Computed values

At the PBEsol on HSE06 geometries level, Sc on Zr's site next to Ti on Zr's site in monoclinic ZrO2 (P21/c) (charge 0, spin 1/2, about C1 symmetry) (remark: a lower, rearranged state exists) shows a total spin-up minus spin-down population of the O atoms of 1.05 electrons, a total spin-up minus spin-down population of the Sc atoms of -0.01 electrons, a total spin-up minus spin-down population of the Ti atoms of 0.00 electrons and a total spin-up minus spin-down population of the Zr atoms of -0.04 electrons.